Within r2SCAN-D4/SMD//B3LYP-D4, the wet-etch step in which HCl in water breaks the Ga-As bond of the GaAs cluster model GaCl2(H2O)-AsH2 (microsolvated by 3 additional H2O, c(preassociated etchant) = 1 mol/L, entering ligand first adds to the metal center) (remark: this method missed its lab check; the metal has fewer neighbors than in many solids, so may react far more easily than its film; the metal may hold too few waters; ωB97M-V's barriers on metals are below measured ones) is found to have a Gibbs energy barrier at 25 °C (largest rise from the reactants or any minimum reached first) of 43.6 kJ/mol and a log10 of the Eyring rate per bond in s⁻¹ (25 °C, 1 mol/L of preassociated etchant) of 5.2.
Within transition-state theory on r2SCAN+rVV10, the reaction WF6 → WF5* + F* at a full inhibitor layer of acetic acid (bound by AcOH + NH2* → C2H3O2* + NH3; 4.3 per nm²), less one molecule per cell, on amorphous Si3N4 with 4.3 NH2 and 4.3 NH per nm² (1.16 nm² cell, gas at 10 Pa) (remark: not checked against measurements; its edge-sharing tetrahedra may be unusually reactive; one patch of a glass that a learned potential made; the slab has a lower form; with estimated vibrations) is found to have a Arrhenius activation energy of the reaction from the adsorbed state (400 °C) of 0.70 eV, a log10 of the prefactor of the reaction from the adsorbed state in s⁻¹ (400 °C) of 12.8, a log10 of the rate constant of the reaction from the adsorbed state in s⁻¹ (400 °C) of 7.5, a log10 of the reverse rate constant in s⁻¹ (400 °C) of 4.6 and a log10 of the forward rate per site in s⁻¹, ignoring the reverse reaction (400 °C) of 0.3.
the rhenium germanide Re3Ge7 (space group Cmcm, orthorhombic) (crystal structure from r²SCAN, cell edges a, b, c in order of increasing length) was studied in PBEsol + Boltzmann transport with a constant mean free path (remark: the same calculation in r2SCAN missed its lab check; so anisotropic that a polycrystal's value can lie far from the mean), where its ordinary weak-field Hall coefficient at 295 K (negative if electron-like) (field along a) equals -28.9 ×10⁻¹⁰ m³/C, its ordinary weak-field Hall coefficient at 295 K (negative if electron-like) (field along b) equals -7.67 ×10⁻¹⁰ m³/C, its ordinary weak-field Hall coefficient at 295 K (negative if electron-like) (field along c) equals -4.66 ×10⁻¹⁰ m³/C and its ordinary weak-field Hall coefficient at 295 K (negative if electron-like) (averaged over directions) equals -13.7 ×10⁻¹⁰ m³/C.
Within optB88-vdW on rev-vdW-DF2 geometries, an ordered monolayer of the aminosilane C15H35NSi (O-H* + R-SiMe2(NMe2) → O-SiMe2R* + HNMe2, R = undecyl) on α-quartz SiO2(0001) with 9.7 geminal silanols per nm² (3.25 molecules per nm², 2 per cell) (remark: this kind of calculation missed its lab check; such changes were mostly too negative) is found to have a change in work function on coating (the step in the vacuum level, with no band bending) of -1.33 eV.
Within r2SCAN-D4//PBE0-D3(BJ), the gas-phase reaction Sn(tBu)(NMe2)3 → SnH(NMe2)3 + Me2C=CH2 (remark: not checked against measurements) is found to have a reaction enthalpy at 298 K of 86.5 kJ/mol.
Within HSE, arsenic at the oxygen position (As_O) in monoclinic HfO2 (space group P21/c, monoclinic) (O site in a shell of 4 Hf, mean radius 2.20 Å, charge states +4 and +3 with net moments of 1 μB and 0 μB respectively) (remark: it has rearranged away from the named sites; one charge is never the lowest (negative U); an unsure charge correction; such values missed their lab check) is found to have an emission width at 0 K (electron capture at charge +4) of 0.49 eV.
Within r²SCAN, an In atom (bonded to 5 O; 3.63 Å from the defect) at an O vacancy holding one H (charge +1; as H on metal; the missing O was bonded to 3 In; nearest metals In at 2.1 Å, In at 2.2 Å, In at 2.3 Å, In at 3.5 Å and In at 3.8 Å) in non-crystalline In–Ga–Zn oxide with [In]:[Ga]:[Zn] = 10:1:1 (remark: such values missed their lab check, which had only other elements; a learned potential made the glass) is found to have a quadrupole coupling C_Q of ¹¹⁵In of -144 MHz and a field-gradient asymmetry η of 0.62.
H at a vacancy trap on the Al sublattice of Ti-Al compound TiAl (space group P4/mmm, tetragonal) (hydrogen with 4 Ti in its first coordination shell) was studied in r²SCAN (remark: run without spin, though r2SCAN would give the crystal moments), where its Bader charge of H equals -0.63 e and its Bader volume of H equals 6.7 Å³.
Within r2SCAN+rVV10, a wurtzite-phase AlN (0001) layer between two grounded Zr (0001) contacts (8 cation planes thick, hcp Zr strained to fit the film, single domain) (remark: not checked against measurements; an electrode reconstructed; an interface reacted) is found to have an out-of-plane zero-field polarization of the structure in the film's middle (counted from the layered hexagonal structure) of 136.4 μC/cm², an electric displacement field in the film's middle of 137.7 μC/cm² and an out-of-plane strain in the film's middle (relative to the bulk at the same in-plane lattice) of 0.1 %.
The reaction Si-C + NH3 → Si-NH2 + H-C of one molecule with one Si-C bond in amorphous SiOCN with 11% H (modelled as Si40O40N18C10H14) (at one 1.86 Å bond picked as typical, with the attacked Si bonded to 2 O, 1 N and 1 C, and the leaving C to 2 H and 2 Si at angles of 109°, 110° and 112° to the bond) was studied in r2SCAN+rVV10 (remark: not checked against measurements; the glass is a bond-switching model), where its energy of the molecule beside the bond before it reacts (relative to the free gas and the empty glass) equals -0.60 eV.
Within a collision-limit estimate on ωB97M-V//PBE0-D3(BJ), the gas-phase reaction [ZnH(OtBu)]2 → 2 ZnH(OtBu) (remark: not checked against measurements) is found to have a log10 of an upper bound on the high-pressure rate constant in s⁻¹ (200 °C) of 0.4, a log10 of an upper bound on the high-pressure rate constant in s⁻¹ (300 °C) of 3.7 and a log10 of an upper bound on the high-pressure rate constant in s⁻¹ (400 °C) of 6.0.
Within RPBE ΔSCF on r2SCAN+rVV10 geometries, an F atom (bonded to Ti) of intact adsorbed TiF4 on clean RuAl(110) surface (surface concentration Γ = 1.00 nm⁻²) (remark: not checked against measurements) is found to have a core-level F 1s binding-energy shift (relative to F bonded to Ti in gaseous TiF4, after adding the adsorbate-free surface's work function) of -4.10 eV.
An ordered monolayer of the phosphonic acid C11H25O3P (R-PO(OH)2 → RPO3H* + H*, R = undecyl, H* on a surface anion) on α-Al2O3 (surface orientation (0001), no adsorbates) (5.11 molecules/nm², 1 per cell) was studied in rev-vdW-DF2 (remark: this kind of calculation missed its lab check; such changes were mostly too negative; protons moved, so the layer isn't quite the equation's product; includes a rearrangement of the surface), where its change in work function on coating (the step in the vacuum level, with no band bending) equals -0.14 eV.
Within scalar-relativistic CCSD(T), the Ca + Y system (two neutral atoms in free space) (head-on approach along the lowest potential curve found, at the stated c.m. energy) (remark: not checked against measurements) is found to have a distance of closest approach (at 10 eV) of 1.746 Å, a distance of closest approach (at 30 eV) of 1.417 Å, a distance of closest approach (at 100 eV) of 1.084 Å, a distance of closest approach (at 300 eV) of 0.819 Å and a distance of closest approach (at 1000 eV) of 0.560 Å.
Within transition-state theory on rev-vdW-DF2//r2SCAN+rVV10, the reaction N-H* + MoCp2H2 → N-MoH(C5H5)2* + H2 (MoCp2H2 = bis(cyclopentadienyl)dihydridomolybdenum) on AlN(0001) with every outermost Al atom capped, 75% by NH2 and 25% by NH3 (1.00 nm² surface unit cell, gas-phase pressure of 10 Pa) (remark: this method missed its lab check on sticking probabilities; a higher saddle may lie on the way; an upper limit; other bonds change too; the polar slab has an unscreened field; with estimated vibrations) is found to have a log10 of the net rate per site in s⁻¹, ignoring competing reactions (150 °C) of -35.5, a log10 of the net rate per site in s⁻¹, ignoring competing reactions (250 °C) of -28.8, a log10 of the net rate per site in s⁻¹, ignoring competing reactions (350 °C) of -24.3 and a log10 of the net rate per site in s⁻¹, ignoring competing reactions (450 °C) of -20.9.
Within RPBE ΔSCF on r2SCAN+rVV10 geometries, a Ga atom (bonded to 3 C, and to O of the surface) of intact adsorbed GaMe3 on Ru(0001)-p(2×2)-O (θ = 1/4, hcp sites) (surface concentration Γ = 0.99 nm⁻²) (remark: its lab check passed, but had no case like this; its calibration, in a metal, may not carry over; at best metastable, as a reacted form is lower) is found to have a core-level Ga 2p3/2 binding energy (from the Fermi level, calibrated to one measured line) of 1115.93 eV.